Task: estimate the r2SCAN meta-GGA result for YCo2AlC (Cmcm, #63).
Answer: Co–C nearest-neighbor distance 1.73 Å, Co–Al nearest-neighbor distance 2.40 Å and Y–C nearest-neighbor distance 2.61 Å